Simulation summary

| Crystal | Case | Theory | Remark | Result |
|---|---|---|---|---|
| bare bixbyite In2O3(111) | ligand transfer O* + Hhfac → O-H* + hfac*, which hands hfac to a top In atom (originally bonded to 5 O), 1.78 nm² cell | r²SCAN+rVV10 | - | zero-point energy contribution to the adsorption energy prior to reaction 0 eV; zero-point vibrational energy correction to the reaction energy, separated reactants to product 0.00 eV |
| Si(100)(2×1)-F, one F atop each dimer atom | etch step (*Ge)SiF3 + F2(g) → *GeF + SiF4(g) (F2 breaking the last Si-Ge back bond; once the site has reacted with 2 F2; Ge in place of three of the site's Si neighbours), surface area of 1.18 nm² per cell | r²SCAN+rVV10 | - | zero-point energy contribution to the adsorption energy prior to reaction 0.02 eV; zero-point vibrational energy correction to the overall reaction energy, separated reactants to separated products 0.05 eV |
| SiO2 (amorphous, free surface OH: 1.4 nm⁻²) | etch step (*O)3SiF + HF(g) → (*O)2SiF2 + *OH (HF breaking the Si-O back bond), central Si with r(Si–F) = 1.58 Å and r(Si–O) = 1.63, 1.63, 1.65 Å before reaction, scissile bond 1.65 Å, A_cell = 1.45 nm² | r²SCAN+rVV10 | one patch of a glass that a learned potential made; one site of one small amorphous model; the surface is metastable, as it has a lower form | zero-point contribution to the adsorption energy of the reactant 0.08 eV |
| otherwise hydrogen-terminated silicon (001)-(2×1) with one tin atom just below the adsorption site | reaction Ge2H6(g) → GeH3* + GeH3* (dissociative adsorption) at the two atoms of one dimer (bare Si and bare Si), A = 2.36 nm² per surface cell | r²SCAN+rVV10 | - | ZPE contribution to the adsorption energy of the precursor state before reaction 0.01 eV; zero-point vibrational energy (ZPVE) correction to the reaction energy of the product relative to the separated reactants 0.04 eV |
| clean Ge(001)-2×1 | reaction SiCl2(g) → SiCl2* (addition to dangling bonds; the Si atom bridges the two sites) at the two atoms of one dimer (bare Ge and bare Ge), 2.56 nm² cell | r²SCAN+rVV10 | one of the step's bonds has already formed | ZPE contribution to the adsorption energy of the precursor state before reaction 0.04 eV |
| bare Cu(111) facet | reaction MoO2Cl2 → MoOCl2* + O* (dissociative adsorption), A = 0.88 nm² per surface cell | r²SCAN+rVV10 | - | ZPE contribution to the adsorption energy of the precursor state before reaction -0.01 eV |
| H-terminated Si0.5Ge0.5(100)-(2×1) surface with one H per dimer atom | etch step (*Ge)2(*SiH)GeH + CH3(g) → (*Ge)2(*SiH)Ge• + CH4(g) (CH3• taking H), surface area of 1.22 nm² per cell | r²SCAN+rVV10 | one random arrangement of the alloy | zero-point energy contribution to the adsorption energy prior to reaction 0.04 eV; zero-point vibrational energy correction to the overall reaction energy, separated reactants to separated products 0.20 eV |
| otherwise H-covered 4H-SiC(0001) with bilayer steps | reaction SiCl2(g) → SiCl2* (addition to dangling bonds; the Si atom bridges the two sites) at two neighbouring atoms of a step's edge (bare C and bare C), 2.62 nm² cell | r²SCAN+rVV10 | one of the step's bonds has already formed; other bonds change too | ZPE contribution to the adsorption energy of the precursor state before reaction 0.09 eV |
| hydroxylated anatase TiO2(001), with 4.7 terminal OH per nm² | reaction O-H* + SiCl4 → O-SiCl3* + HCl (first ligand exchange), 1.28 nm² cell | r²SCAN+rVV10 | a more strongly bound state lies off this path | ZPE contribution to the adsorption energy of the precursor state before reaction 0.02 eV |
| clean monoclinic ZrO2(-111) surface | etch step COF2(g) → COF (on 1 O and 1 Zr) + F (on 1 Zr) (COF2 breaking its C-F bond), simulation cell of 1.33 nm² | r²SCAN+rVV10 | - | zero-point contribution to the adsorption energy of the reactant 0.03 eV; change in zero-point energy from the separated reactants to the product 0.07 eV |
| hydrogen-covered Si(001)-(2×1) surface, apart from the reaction site, with one gallium atom in the nearest equivalent top-layer site that has no bond to the reaction site | reaction Ge2H6(g) → GeH3* + GeH3* (dissociative adsorption) at the two atoms of one dimer (bare Si and bare Si), no H on Ga, 2.36 nm² surface cell | r²SCAN+rVV10 | - | ZPE contribution to the adsorption energy of the precursor state before reaction -0.01 eV; zero-point vibrational energy (ZPVE) correction to the reaction energy of the product relative to the separated reactants 0.03 eV |
| amorphous HfO2 with 6.7×10¹⁴ F atoms/cm² | etch step *HfF4 + HCl(g) → *HfF4-Cl + H (on 1 O) (HCl splitting its H-Cl bond), Hf site with initial d(Hf–O) = 1.96, 2.03, 2.03 Å and d(Hf–F) = 2.16, 2.18, 2.25, 2.43 Å, 1.19 nm² supercell | r²SCAN+rVV10 | one patch of a glass that a learned potential made; one site of one small amorphous model; the surface is metastable, as it has a lower form | zero-point energy contribution to the adsorption energy prior to reaction 0.05 eV |